DFT-r2SCAN run on Na4PbPd3O8 (space group C2/m, No. 12) finished: cell volume per atom = 13 Å3/atom